Calculated properties

At the B3LYP-D4/C-PCM with no outer waters level, the neutral complex [ZnF2(H2O)4] in water (singlet state, octahedral geometry) shows a r(Zn–F) of 1.942 Å, a d_min(Zn–OH2) of 2.219 Å and a d_max(Zn–OH2) of 2.233 Å.